## hydroxylated monoclinic HfO2(-111), with 2.3 terminal OH and 2.3 bridging OH per nm², surface Hf atom (bonded to 6 O, and to O of the adsorbate; 1.6 Å below the adsorbate-free surface's top heavy atom; one of 2 alike) beside intact adsorbed RuO4, coverage 0.76 per nm²
r2SCAN+rVV10 results
shortest Hf–O bond: 2.02 angstrom
longest Hf-O bond distance: 2.24 angstrom
d(Hf–O_ads): 2.14 angstrom